When N_O+H near the a-SiO₂/a-InGaZnO₄ interface (model 2) (1.8 Å into the amorphous SiO2 from interface 1) is calculated with HISS (remark: one site in one model; a metastable level in HSE06; the passivant doesn't stay bonded at the defect; includes a wider rearrangement of the stack; an unsure charge correction; its depth differs with its charge; the same calculation in HSE06 missed its lab check), the transition level above valence band of amorphous InGaZnO4 (+4/+3) is 1.49 eV.